Calculated properties

* CaO2 (C2/c, monoclinic): AFQMC cohesive energy 4.583 eV/atom
* Co3GeAl2 (P4/mmm, tetragonal): HSEsol density of states within about 0.2 eV of the Fermi level 0.249 states/eV per atom, spin polarisation near the Fermi level 19.64 %, shear modulus (Hill average) 98.66 GPa, Young's modulus (Hill average) 250.3 GPa, elastic constant C11 299.8 GPa, elastic constant C12 121.5 GPa
* La3SbBiAs (C2/c, monoclinic): r²SCAN density 6.700 g/cm³, mean distance to the nearest neighbour 3.179 Å, lattice constant a 7.955 Å, lattice constant b 13.74 Å, lattice constant c 7.904 Å, β of the conventional cell 109.3 °
* Pb2SeTe (P4/nmm, tetragonal): DFT-LDA volume 30 Å³/atom
* Ga4Al3NP6 (R3m): HSE calculated smallest direct gap 1.166 eV, hole mass (harmonic mean over directions) 0.304 m_e
* Sr2Nb2O7 (C2/m, monoclinic), fixed Ca2Nb2O7 cell: HSE calculated band gap 5.7 eV; vs observed: unstrained Sr2Nb2O7 (layered perovskite, Cmc21): band gap 3.9 eV
* LiAg (Fd-3m): HSE12 density of states within about 0.2 eV of the Fermi level 0.288 states/eV per atom
* BiSbNb2O8 (Cm, monoclinic): MGGAC mean electron effective mass 1.08 m_e
* W3MoS4O4 (Pm, monoclinic): HISS calculated smallest direct gap 1.853 eV
* Mg2HgZnTeSe3 (Pmm2): RS-DDH calculated band gap 2.0 eV
* CoRh2Zn (P4/mmm, tetragonal): r²SCAN bulk modulus 209 GPa
* Mg2La2CuAgP4 (Cm): HSE mean distance from Cu to its 4 nearest neighbours 2.542 Å, mean distance from Ag to its 4 nearest neighbours 2.630 Å
* Na2Ni3Se4 (Fmmm, orthorhombic): HSE mean electron effective mass 0.53 m_e
* hcp Lu: HSE12 lowest optical phonon at the zone centre (negative if imaginary) 61.90 cm⁻¹
* BaCaPbBi (Pmmm, orthorhombic): HSE calculated band gap 0.0 eV
* TiWN (Imma, orthorhombic): optB88-vdW density of states within about 0.2 eV of the Fermi level 0.516 states/eV per atom
* Sr2AlO3H (I4mm, tetragonal), -3% isotropic strain within the (110) plane: HSE06+BSE binding energy of the lowest direct exciton 0.672 eV, energy of the lowest bright exciton 5.387 eV, refractive index at 589 nm with excitons 2.030
* CoAgSn2 (P-3m1, trigonal): r²SCAN resistivity times mean free path, ρλ (in the basal plane) 7.784 10⁻¹⁶ Ω m², resistivity times mean free path, ρλ (along c) 32.77 10⁻¹⁶ Ω m²
* CaMgPH (P4/nmm): PET-OMAD-S (machine-learned potential) shear modulus (Hill average) 29.73 GPa, Young's modulus (Hill average) 73.32 GPa, elastic constant C11 118.2 GPa, elastic constant C12 12.27 GPa, elastic constant C13 33.95 GPa, elastic constant C33 45.60 GPa
* SrAgBi (P63/mmc): r²SCAN density 7.403 g/cm³, mean distance to the nearest neighbour 3.078 Å, lattice constant a 4.902 Å, lattice constant c 8.719 Å, mean distance from the Ag site to its 3 nearest neighbours 2.830 Å; vs observed: a = 4.876, c = 8.48 Å (BeZrSi type)
* MnTe2 (P-3m1, trigonal): PBEsol+SOC net magnetic moment 1.0 μB/atom
* CaAl2Se4 (I422, tetragonal): PBE0 calculated smallest direct gap 4.494 eV
* AgPt (P4/nmm), on the lattice of RuPt: WC density of states within about 0.2 eV of the Fermi level 0.787 states/eV per atom, mean Fermi velocity 4.490 10⁵ m/s
* Mg2Pb3S3Se2 (R-3m, rhombohedral), -1% isotropic strain within the (10-10) plane: HSE calculated band gap 1.0 eV
* BaPdGe3 (I4mm, tetragonal): MS0 density of states within about 0.2 eV of the Fermi level 0.376 states/eV per atom
* MoTaNb2W4 (C2/m): r2SCAN+SOC formation energy -0.1 eV/atom
* BaAg2HfS4 (I222, orthorhombic): r²SCAN formation energy -1.4 eV/atom
* HfMnAu4 (P4/mmm, tetragonal), under 8 GPa pressure: MACE-MPA-0 (machine-learned potential) (remark: without LO-TO splitting) highest zone-center phonon frequency 202 cm-1
* Mg2Al2S2Se3 (P-3m1, trigonal), -4.5% strain applied along the [1-100] axis: rVV10 volume 22 Å³/atom
* MnC4 (Pnnm, orthorhombic), fixed MnB4 cell: SevenNet-0 (machine-learned potential) lowest optical phonon at the zone centre (negative if imaginary) -498.5 cm⁻¹
* Pb3CdS2Se2 (R3m, rhombohedral), -4.5% strain applied along the [11-20] axis: HSE calculated smallest direct gap 1.267 eV, energy relative to the unstrained cell 5.009 meV/atom, uniaxial stress, positive in tension -2.170 GPa
* Cr2MoFe6Si3 (Immm, orthorhombic): GGA-PBEsol volume 11 Å³/atom